Computed values

r2SCAN meta-GGA run on low-density amorphous InGaZnO4 (5.53 g/cm³), In atom (bonded to 6 O; 3.83 Å from the defect) at interstitial H (charge -1; as a hydroxyl; nearest metals In at 2.5 Å, Ga at 2.6 Å, In at 2.8 Å, In at 2.8 Å and Zn at 2.9 Å) (remark: not checked against measurements; a learned potential made the glass; it may ionize in a larger cell; metals trap two of the electrons, and in HSE06 such forms are almost never as stable as charge +1; without the cell's charged background, about 0.2 eV higher per unit of positive charge; with the core hole its sign may differ) finished: initial-state In 1s binding-energy shift (relative to its element's mean in the defect-free film) = 0.07 eV, initial-state In 1s binding-energy shift (relative to the same atom without the defect) = 0.10 eV